Computed values

calcium tungstate in Cmc2_1, orthorhombic by r2SCAN meta-GGA -> a-axis hole mass m_h,a 1.4 m_0, hole effective mass along the c axis 6.9 m_0
IrRh4Y5 in P4/mmm, tetragonal by r2SCAN meta-GGA -> (ρλ)_max (worst transport axis) 22.0 ×10⁻¹⁶ Ω m², spin polarization P of the electric current -1 %